Calculated properties

| Compound | Symmetry | System | Functional | Remark | Result |
|---|---|---|---|---|---|
| HgZnSe2 | P3m1 | - | r2SCAN meta-GGA | - | a-axis lattice constant 4.165 Å; lattice constant c 6.930 Å; calculated density 6.761 g cm⁻³; ⟨dNN⟩ 2.514 Å; minimum interatomic distance 2.450 Å |
| Ga₆NbTa | C2/m | - | PET-MAD-S 1.6 (machine-learned potential) | - | E_form -0.28 eV/atom |
| ZnCdTe₂ | R3m | - | DFT (PBE) | - | E_form -0.45 eV/atom |
| GaCrO₃ | R32 | neutral Ga-on-Cr antisite defect, 40-atom cell, from the pure elements | DFT (PBE) | doubtful: it includes the strain energy of another functional's geometry | E_f 0.58 eV |